First-principles data

GGA-PBEsol run on BiGaF6 in R-3, -1% equibiaxial strain in (11-20) finished: mean atomic volume = 15.0 A^3/atom
GGA-PBEsol run on PtAgCu3 in R3m finished: DOS within ~0.2 eV of EF = 0.330 states/eV per atom, modulus of rigidity (Hill average) = 65.57 GPa, polycrystalline Young's modulus (Hill) = 175.1 GPa, second-order elastic constant C11 = 313.0 GPa, second-order elastic constant C12 = 127.8 GPa, second-order elastic constant C13 = 110.6 GPa
SevenNet-l3i5 (machine-learned potential) run on BaTaNO2 in P4mm finished: second-order elastic constant C44 = 94.56 GPa, Poisson's ratio (Voigt–Reuss–Hill average) = 0.236, longitudinal wave velocity of the polycrystalline aggregate = 5.255 km s⁻¹, vt (polycrystal) = 3.089 km s⁻¹, elastic-constant Debye temperature TD = 418.4 K
DFT-LDA run on ordered CdSn0.5Si0.5As0.5Sb1.5 in P1 finished: formation enthalpy = 0.02 eV atom⁻¹
r²SCAN run on Sc4In2YN7 in R3m finished: mean atomic volume = 12.2 A^3/atom
GGA-PBEsol run on ScTiCu4In2 in P4/mmm finished: DOS within ~0.2 eV of EF = 0.311 states/eV per atom, modulus of rigidity (Hill average) = 56.32 GPa, polycrystalline Young's modulus (Hill) = 146.7 GPa, second-order elastic constant C11 = 222.9 GPa, second-order elastic constant C12 = 42.25 GPa, second-order elastic constant C13 = 104.0 GPa
r²SCAN run on Cd2SnSe3S in Cm finished: average distance d_avg from Se to the 3 nearest atoms = 2.621 Å, average distance d_avg from S to the 3 nearest atoms = 2.511 Å
DFT-LDA run on half-Heusler YPdSb in F-43m, -2.4% biaxial strain in the (001) plane finished: strain energy = 15.12 meV/atom, mean in-plane stress (negative in compression) = -4.609 GPa